Computed values

Ti2AlC [R-3m, no. 166] by DFT-LDA → formation energy -0.72 eV/atom
InAlTe2 [I4/mcm] by PET-MAD-S 1.6 (machine-learned potential) → volume 32.2 Å³/atom
HfSi2S6 [P-31m, no. 162] by DFT-LDA (remark: doubtful: it includes the strain energy of another functional's geometry) → energy of mixing from SiS2 and HfS2 in the P-3m1 structure 98.96 meV/atom
NiPtBr6 [R-3, no. 148] by GGA-PBEsol (remark: not the ground state; without LO-TO splitting) → highest zone-center phonon 216 cm-1
Ta5W [P-3m1], at 16 GPa by EAM (force field) → volume 16.5 Å³/atom
magnesium cyanamide [R-3m, no. 166], biaxially strained by +0.75% in the (0001) plane by DFT-LDA → volume 10.6 Å³/atom
molybdenum mononitride [P63/mmc, no. 194], under 1.5 GPa by r²SCAN → lattice constant a 2.842 Å, lattice constant c 11.38 Å, density 9.178 g/cm³, mean distance to the nearest neighbour 2.153 Å, shortest distance from N to its first shell of neighbours 2.135 Å, longest distance from N to its first shell of neighbours 2.208 Å [expt.: MoN (hexagonal) at ambient pressure: density = 9.18 g/cm³ (theoretical density)]
InGaPAs [R3m, no. 160] by PET-MAD-S 1.6 (machine-learned potential) → formation energy -0.39 eV/atom